Simulation summary

crystal & space group & system & method & c [Å] & ρ [g cm⁻³] & mean nearest-neighbour distance [Å] & smallest first-neighbour distance of oxygen [Å] & longest O bond length in the first coordination shell [Å] & average lateral strain [%] \\
\hline
SrCaHfIrO₆ & I4̄, tetragonal & uniaxial [100] strain of +2.25% & DFT (PBEsol) & 8.018 & 7.870 & 2.101 & 1.983 & 2.055 & -0.714 \\